| Formula | Case | Method | Remark | O K-edge absorption onset shift relative to the same atom without the defect [eV] | O K-edge XANES centroid shift (same atom, with defect minus without) [eV] |
|---|---|---|---|---|---|
| InGaZnO4 (amorphous, low density, 4.75 g/cm³) | O atom (of a hydroxyl; neighbours Zn at 2.05 Å (which has 4 O), In at 2.10 Å (5 O), Zn at 2.10 Å (4 O); H at 1.042 Å; 1.04 Å from the defect) at interstitial H (charge +1; as a hydroxyl; nearest metals Zn at 2.5 Å, In at 2.6 Å, Ga at 2.6 Å, Zn at 2.6 Å and Zn at 2.8 Å) | r2SCAN with half a core hole | such values missed their lab check; a learned potential made the glass; includes a lasting rearrangement of the glass | 1.38 | 1.58 |